First-principles data

substitutional Ti on the Al site at the Σ5 (210)[001] symmetric tilt grain boundary in L1₂-ordered Al3Sc, A = 1.12 nm² per solute | RPBE (remark: not checked against measurements) | segregation energy from a substitutional site in bulk Al3Sc (negative if bound) (most stable site): -0.47 eV